First-principles data

r²SCAN on r²SCAN+rVV10 geometries run on pristine molybdenum (110) substrate, surface Mo atom (bonded to 10 Mo, and to 2 C and Ni of the adsorbate; 0.2 Å above the adsorbate-free surface's top heavy atom; one of 3 alike) beside intact adsorbed NiCp2, coverage 0.89 per nm² (remark: partly dissociated, with a bond stretched by over 18%; at best metastable, as a reacted form is lower) finished: Mo Bader charge (ground state) = 0.32 e, Bader atomic charge q(Mo) in the core-hole final state, hole charge counted = -0.13 e, full span of initial-state Mo 3d5/2 XPS shifts within the set of like atoms (highest − lowest) = 0.09 eV